DFT results

| formula | space group | case | theory | remark | result |
|---|---|---|---|---|---|
| wurtzite ZnO | P63mc | Au on Zn's site, in its lowest form at each charge | DD-r2SCAN | not checked against measurements | defect relaxation volume in charge state +1 at E$_F$ = E$_{VBM}$ 11.4 Å^3; relaxation volume in charge state +1 with the Fermi level at the conduction band minimum 13.9 Å^3; linear strain dependence of the formation energy under in-plane biaxial tension on (001), defect charge +1, Fermi level pinned at the valence band edge -246 meV/%; strain derivative of the defect formation energy for uniaxial stress along [100] (tensile strain positive), charge state +1, E$_F$ at the VBM, minimum over defect orientations -121 meV/%; maximum strain derivative of the defect formation energy over orientations, uniaxial tension along [100], charge state +1, Fermi level at the VBM -41 meV/% |
| sinoite (disilicon dinitride oxide) | - | $\mathrm{N_{O}}$–$\mathrm{Vac_{O}}$, most favourable atomic arrangement for each defect charge | HSE06 | not checked against measurements | defect relaxation volume in charge state -1 at E$_F$ = E$_{VBM}$ -5.2 Å^3; relaxation volume in charge state -1 with the Fermi level at the conduction band minimum -14.5 Å^3; linear strain dependence of the formation energy under in-plane biaxial tension on (001), defect charge -1, Fermi level pinned at the valence band edge 127 meV/%; ∂E$_{form}$/∂ε for [100] uniaxial loading with free lateral relaxation, tensile strain positive, charge -1, Fermi energy at the VBM 72 meV/% |
| rutile tin dioxide | - | $\mathrm{Bi_{Sn}}$, most favourable atomic arrangement for each defect charge | DD-r2SCAN | not checked against measurements | defect relaxation volume in charge state -1 at E$_F$ = E$_{VBM}$ 15.0 Å^3; relaxation volume in charge state -1 with the Fermi level at the conduction band minimum 6.4 Å^3; linear strain dependence of the formation energy under in-plane biaxial tension on (001), defect charge -1, Fermi level pinned at the valence band edge -220 meV/%; ∂E$_{form}$/∂ε for [100] uniaxial loading with free lateral relaxation, tensile strain positive, charge -1, Fermi energy at the VBM -44 meV/% |
| ferroelectric orthorhombic hafnia | - | $\mathrm{F_{O}}$–$\mathrm{Sr_{Hf}}$, most favourable atomic arrangement for each defect charge | r2SCAN | not checked against measurements | defect relaxation volume in charge state -3 at E$_F$ = E$_{VBM}$ 16.4 Å^3; relaxation volume in charge state -3 with the Fermi level at the conduction band minimum 11.0 Å^3; linear strain dependence of the formation energy under in-plane biaxial tension on (001), defect charge -3, Fermi level pinned at the valence band edge -219 meV/%; ∂E$_{form}$/∂ε for [100] uniaxial loading with free lateral relaxation, tensile strain positive, charge -3, Fermi energy at the VBM -27 meV/% |
| alpha-aluminum oxide | - | $\mathrm{C_{O}}$–$\mathrm{Cu_{i}}$, most favourable atomic arrangement for each defect charge | HSE06 | the spin is unsure; not checked against measurements | defect relaxation volume in charge state +1 at E$_F$ = E$_{VBM}$ 15.0 Å^3; relaxation volume in charge state +1 with the Fermi level at the conduction band minimum 23.2 Å^3 |
| NiSi2 | Fm-3m | H trapped at a vacancy of Ni, H next to 2 Si | r2SCAN | rough, from a coarse k-mesh | V$_{rel}$ -1.0 Å^3 |
| Cu2Al3 | P-3m1 | O at a vacancy of Cu near Cu on Al's site, replacing one 1a Al atom | r2SCAN | - | relaxation volume in a 180-site supercell -1.9 Å^3; minimum interatomic distance between the defect atom and Al 1.77 Å; QTAIM charge of the O defect atom -1.84 e |
| alpha-quartz germania | P3$_1$21 | $\mathrm{C_{O}}$–$\mathrm{Vac_{O}}$, in the lowest-energy configuration along its migration path | PBEsol | a rival form or path lies close; not checked against measurements | defect relaxation volume in charge state -2 at E$_F$ = E$_{VBM}$ -15.8 Å^3; relaxation volume in charge state -2 with the Fermi level at the conduction band minimum -25.7 Å^3 |